Compound	Symmetry	Case	Theory	Remark	Result
(101) face of alpha-cristobalite (SiO<sub>2</sub>) bearing 4.9 chlorine atoms per square nanometer	-	Al atom (in CH3AlCl; bonded to C and Cl, and to 2 Cl of the surface) of reacted AlMe2Cl (split into CH3AlCl2 (with Cl from the slab, on Cl) and CH3 (on Si)), surface coverage 0.61 nm⁻²	HSE06 ΔSCF on r²SCAN+rVV10 geometries	not checked against measurements; other products may be lower	Al 2p3/2 binding energy shift relative to Al bonded to 2 C and Cl in gas-phase AlMe2Cl -0.20 eV
TaB2	P6/mmm	C migration by the interstitial mechanism, at the highest saddle for diffusion in three dimensions, C next to 3 B	DFT-r2SCAN	the real crystal is probably full of vacancies, unlike this ideal one	shortest C-B interatomic distance 1.55 Å; d(C–nearest ideal B site) 1.43 Å; jump length of C 0.81 Å
gaseous GeMe(NH2)2	-	name: diamido(methyl)germanium	binary-encounter-Bethe (BEB) theory on G0W0 levels//ωB97X-D3(BJ)	not checked against measurements	Maxwell-averaged electron ionisation rate coefficient ⟨σv⟩ at T<sub>e</sub> = 2 eV 6.8e-16 m³/s; Maxwell-averaged electron ionisation rate coefficient ⟨σv⟩ at T<sub>e</sub> = 3 eV 4.1e-15 m³/s; Maxwell-averaged electron ionisation rate coefficient ⟨σv⟩ at T<sub>e</sub> = 5 eV 2.2e-14 m³/s; Maxwell-averaged electron ionisation rate coefficient ⟨σv⟩ at T<sub>e</sub> = 10 eV 9.9e-14 m³/s
bare (01-12) face of alpha-phase Fe<sub>2</sub>O<sub>3</sub>	-	reaction Fe(OCH3)* + CH3OH(g) → Fe(OCH3)2* + H* (on O) at a top Fe atom (originally bonded to 5 O), 1.35 nm² slab cell	RPBE//r²SCAN+rVV10	not checked against measurements	reaction energy of ligand uptake -0.60 eV
sapphire (aluminum oxide)	-	F–Hf defect pair (F<sub>O</sub>–Hf<sub>Al</sub>), ground-state configuration in each charge state	DFT-r2SCAN	the supercell may bias an open shell's anisotropy; not checked against measurements	strain derivative of the defect formation energy, dE_f/dε, for biaxial tension in the (001) plane, q = +1, E<sub>F</sub> at the VBM -187 meV/%; minimum ∂E<sub>form</sub>/∂ε over orientations, uniaxial tension along [100] with lateral relaxation, charge state +1, Fermi level at E<sub>v</sub> -130 meV/%; maximum strain derivative of the defect formation energy over orientations, uniaxial tension along [100], charge state +1, Fermi level at the VBM -23 meV/%
pristine Cu(111) after an uptake of 9.1 H atoms nm⁻²	-	recoil ejection of H from the surface, hydrogen at the very top of the slab, attached through 3 H–Cu bonds, recoiling perpendicularly outward, 0 K, 0.66 nm² cell	r²SCAN molecular dynamics	this method missed its lab check on differences between elements' cohesive energies	minimum recoil energy for ejection 2.65 eV; recoil threshold energy normalised by the frozen-atom removal energy 1.01
amorphous In-Ga oxide (In:Ga = 1:1)	-	O atom (neighbours In at 2.05 Å (which has 4 O), In at 2.19 Å (5 O), In at 2.22 Å (6 O)), defect-free, quenched sample 6, 1 eV broadening, energy scale calibrated to ZnO's measured peak	r²SCAN with a full core hole	such values missed their lab check; a learned potential made the glass	O K-edge XANES onset energy at σ = 0.25 Mb 530.88 eV; centre of gravity of the oxygen K-edge X-ray absorption spectrum over 528–548 eV 538.10 eV; position of the 1st of 3 absorption peaks at the O K edge 533.0 eV; O K-edge photoabsorption peak location (no. 2 of 3) 537.6 eV; oxygen K-edge NEXAFS peak position (3rd peak out of 3) 545.7 eV
GaN(0001), with three F for every four top Ga atoms	-	ligand transfer F* + SiHCl(CH3)2 → Cl* + SiHF(CH3)2, which hands Cl to a top Ga atom (originally bonded to 3 N and 3 F), 1.40 nm² cell	RPBE//r²SCAN+rVV10	not checked against measurements; other bonds change too; the polar slab has an unscreened field	net reaction energy including product desorption, relative to the separated reactants -0.37 eV; ΔE<sub>des</sub> of the gaseous product 0.04 eV
gas-phase dissociative ionization e⁻ + GaMe2(SMe) → GaMe2 + SMe⁺ (rearranged) + 2 e⁻	-	-	ωB97M-V//ωB97X-D3(BJ)	not checked against measurements	0 K thermochemical threshold energy 11.42 eV
cubic tantalum nitride	Fm-3m	unsupported (100) film with a thickness of 1.1 nm, made, 5-monolayer film, J ∥ [011], 300 K	RPBE on rescaled r²SCAN geometries	not checked against measurements	ballistic conductance per width G/W at -0.2 eV relative to the Fermi level 15.8 G₀/nm; ballistic conductance per width G/W at -0.1 eV relative to the Fermi level 16.1 G₀/nm; ballistic conductance per width G/W at +0.1 eV relative to the Fermi level 16.6 G₀/nm; ballistic conductance per width G/W at +0.2 eV relative to the Fermi level 16.2 G₀/nm
Si(OEt)4 adsorbed on Si(111), with one Cl on each top Si atom	-	coverage 0.87 per nm², intact	r²SCAN+rVV10	not checked against measurements	adsorption energy, negative when adsorption is favourable -0.62 eV
(2×2) reconstruction of clean GaAs(111)A	-	reaction GaCl3(g) → GaCl2* + Cl* (dissociative adsorption; GaCl2 goes to the As atom and Cl to the Ga atom) at two bonded surface atoms (bare Ga and bare As), in-plane supercell area 1.66 nm²	r²SCAN+rVV10	this method missed its lab check on barriers	forward reaction barrier from the adsorbed state 0.12 eV; relative energy of the transition state (zero = separated reactants) -1.70 eV
a free-standing (001) film of 6 cation layers cut from polar orthorhombic (Pca21) Hf0.5Zr0.5O2	-	polar axis c, Hf and Zr in alternate planes, 1×2 cell, with 2 × (OH⁻ added on the positive face and H⁺ added on the negative face), doped with 2 Sc for Hf and 1 O vacancy per 53 Å² cell, dopants in the middle layers	r²SCAN+rVV10	not checked against measurements; includes a rearrangement of a face; sensitive to the arrangement of H; its sign can depend on which middle layer the dopants took	doping-induced change in the vacuum level difference (positive polar surface minus negative polar surface) -1.25 eV
hexagonal AlTa<sub>2</sub>C	P6<sub>3</sub>/mmc	Ge incorporated on the Al sublattice	RPBE on r²SCAN geometries	not checked against measurements	solution energy of Ge relative to bulk Ge and bulk Al 0.39 eV
amorphous oxide of Ga and Zn in the atomic ratio 1:1	-	12 non-hydroxyl O atoms (those within 4 Å of the defect) at interstitial H (charge -1; as a hydroxyl; nearest metals Zn at 2.5 Å, Ga at 2.6 Å, Ga at 2.6 Å, Zn at 2.7 Å and Zn at 2.9 Å)	DFT-r2SCAN	not checked against measurements; a learned potential made the glass; metals trap two of the electrons; without the cell's charged background, about 0.2 eV higher per unit of positive charge	mean initial-state O 1s core-level shift (CLS) in binding energy vs. the same atoms without the defect -0.18 eV
reaction AlCpI* → Al(Cp)* + I* on Al-terminated Ni2Al3(10-11)	-	-	harmonic transition-state theory on rev-vdW-DF2	this method missed its lab check on barriers	log₁₀ of the forward rate constant k<sub>f</sub> (s⁻¹) at 200 °C 11.1; log₁₀ of the forward rate constant k<sub>f</sub> (s⁻¹) at 300 °C 11.3; log₁₀ of the forward rate constant k<sub>f</sub> (s⁻¹) at 400 °C 11.5; log10 k<sub>b</sub> (s⁻¹ per site, unit coverages) at 300 °C 8.3
S on N's site with added H near the interface of Al2O3 on GaN(0001)	-	4.1 Å inside GaN from interface 1, Al<sub>2</sub>O<sub>3</sub>/GaN on the (0001) Ga face	DFT-r2SCAN	one site in one model; its depth differs with its charge; not checked against measurements	H binding energy (positive if bound) relative to interstitial H 5.1 Å into GaN, Fermi level at the GaN VBM 0.50 eV; energy to release H into an interstitial site 5.1 Å into GaN, Fermi level mid-gap in GaN 0.50 eV
diamond (carbon)	-	vacancy–vacancy defect pair (v<sub>C</sub>–v<sub>C</sub>), total spin moment of 1 μB in the -1 charge state and 0 μB in the -2 charge state	DFT-r2SCAN	the spin is unsure; may be a broken-symmetry spin state; such energies were too low in their lab check	E<sub>em</sub> for electron capture at q = -1 (vertical, if radiative) 1.70 eV; vertical excitation energy from the defect level to the CBM, initial charge state -2 1.84 eV; vertical PL energy, valence band hole captured by the defect at q = -2 2.52 eV; E<sub>opt</sub> (vertical), hole photoionization to the valence band from charge -1 2.66 eV
ZrCl<sub>4</sub>(CO) → ZrCl<sub>3</sub>(CO) + Cl (gas phase)	-	-	CCSD(T)//ωB97X-D3(BJ)	not checked against measurements	energy required to break the bond at T = 0 K 4.61 eV
magnesium aluminate spinel	Fd-3m	Ru interstitial	DD-RSH-CAM	a lower state may be missing; the guest may have taken a host atom's site; less sure for a partly filled d or f shell; an unsure finite-size correction; the carriers may be the host's own; a charge may not be stable; the host's gap may be too wide; this method missed its lab check	(+5/+4) defect level above the top of the valence band 1.29 eV; (+5/+4) defect level below the bottom of the conduction band 7.94 eV
Ge(110) with a monolayer of H (one on each outermost Ge atom)	-	etch step (*Ge)(*GeH)2GeCl + H2O(g) → (*Ge)(*GeH)GeCl(OH) + *GeH2 (H2O breaking the Ge-Ge chain bond), A<sub>cell</sub> = 1.36 nm²	r²SCAN+rVV10	-	final-state length of the newly formed Ge–O bond 1.80 Å; final-state length of the newly formed Ge–H bond 1.53 Å
hydroxylated m-HfO<sub>2</sub>(-111) with 2.3 terminal and 2.3 bridging OH groups per nm²	-	reaction O-H* + Cu(hfac)2 → O-Cu(hfac)* + Hhfac (first ligand exchange), in-plane supercell area 1.31 nm²	r²SCAN+rVV10	not checked against measurements; a bond of the adsorbed molecule has already changed	reactant adsorption energy (negative if bound) -2.68 eV
amorphous phase of In-Ga-Zn-O with 1:1:4 cation stoichiometry	-	O atom (bonded to 4 Zn; 2.98 Å from the defect) at an O vacancy with one H 3.8 Å away (charge -1; as H on metal; the missing O was bonded to 1 In, 1 Ga and 2 Zn; the metals nearest to the vacant site are Zn at 1.6 Å, In at 1.6 Å, Zn at 2.1 Å, Zn at 2.4 Å and Ga at 2.9 Å)	LAK on r²SCAN geometries	such values missed their lab check; a learned potential made the glass; it may ionize in a larger cell; metals trap two of the electrons, and in HSE06 such forms are almost never as stable as charge +1	¹⁷O C_Q -2.38 MHz
the aqueous cleavage of the In-Sb bond of InCl2(H2O)-SbH2 (a cluster model of InSb) by water	-	3 further explicit waters, in pure water, hydrolysis	r²SCAN-D4/SMD//B3LYP-D4	this method missed its lab check; includes the metal's uptake of water; the metal may hold too few waters	ΔG(separated reactants → product complex) at 25 °C 57.7 kJ mol⁻¹